| Compound | Symmetry | Case | Method | Remark | Result | observed |
|---|---|---|---|---|---|---|
| SiAsS | P-1, #2 | - | r²SCAN+D3(BJ) | - | average electron effective mass 0.67 m0 | - |
| Zn3STe2 | C222, #21 | - | r2SCAN | - | formation energy per atom -0.48 eV atom⁻¹ | - |
| LiYPtSi | F-43m, #216 | - | r2SCAN | - | cell volume per atom 16.6 Å^3/atom | - |
| Ga3Al3B2As8 | R3m, #160 | - | HSE06 | - | theoretical smallest valence-to-conduction band gap at the same k-point 0.872 eV; direction-averaged hole mass mh (harmonic mean) 0.232 m0 | - |
| BeHgZn2S4 | R3m, #160 | under uniaxial strain of -1.5% in the [1-100] direction | mBEEF | - | theoretical smallest valence-to-conduction band gap at the same k-point 1.536 eV | - |
| TiHf2B6 | P6/mmm, #191 | - | LDA | doubtful: it includes the strain energy of another functional's geometry | formation energy per atom -1.15 eV atom⁻¹ | - |
| Hf2BSe MAX phase | - | - | SCAN | - | theoretical bandgap 0.00 eV | - |
| Sc2CF2 | P-3m1, #164 | - | r2SCAN | without LO-TO splitting | maximum zone-center phonon frequency (no LO-TO splitting) 666 cm^-1 | - |
| B-Ta2O5 | - | biaxially strained by -0.5% in the (001) plane | HSE06 | - | theoretical bandgap 4.76 eV | Ta2O5 (phase not stated): band gap = 4.0 eV (n-type) |
| TiPdPt | P6_3/mmc, #194 | - | optB88-vdW | - | near-Fermi-level density of states (DOS, window half-width ≈ 0.2 eV) 0.771 states/eV per atom | - |
| Zn4Pb2Se4TeS | Cm, #8 | - | PBEsol | - | transverse sound velocity vt of the polycrystalline aggregate 1.319 km/s; θD from elastic constants 147.0 K | - |
| RuRh4Al5 | P4/mmm | - | HSE06 | - | elastic modulus C33 411.1 GPa; elastic modulus C44 120.2 GPa; Poisson's ratio from the Hill-averaged bulk and shear moduli 0.255; polycrystalline longitudinal sound velocity 6.886 km/s; transverse sound velocity vt of the polycrystalline aggregate 3.948 km/s; θD from elastic constants 554.2 K | - |
| La3CuNi | Cmcm, #63 | - | PBEsol | - | theoretical bandgap 0.00 eV | - |
| ScTiN2 | R-3m, #166 | - | PBEsol | - | elastic modulus C13 135.4 GPa; elastic modulus C33 504.3 GPa; elastic modulus C44 200.0 GPa; ħω_p (directional average) 5.816 eV; bare in-plane plasma frequency ωp,ab 5.812 eV; c-axis Drude plasma frequency 5.823 eV | - |
| TiTa2N | P4/nmm, #129 | - | PBEsol | - | bulk modulus 222 GPa | - |
| AlVO4 | F-43m, #216 | - | SCAN+rVV10 | - | theoretical bandgap 3.74 eV | - |